Computed values

## cubic Ga<sub>3</sub>AlP<sub>4</sub> [P-43m], point defect Ag<sub>Al</sub>, chemically ordered alloy, elemental reservoirs (Δμ<sub>i</sub> = 0 for all species)
HSE06 results
remark: not checked against measurements
defect formation energy at mid-gap: 3.08 eV
favoured charge state with the Fermi energy at the middle of the band gap: -2 e
defect formation energy of the 0 charge state for E<sub>F</sub> at the valence band edge: 3.95 eV
defect formation energy of the -1 charge state for E<sub>F</sub> at the valence band edge: 4.45 eV
defect formation energy of the -2 charge state for E<sub>F</sub> at the valence band edge: 5.37 eV